{"compound": "ZrSi3O8", "space_group": "P-4m2", "system": "+1.5% biaxial strain in the (001) plane", "method": "DFT-PBEsol", "electron effective mass [mₑ]": 0.70}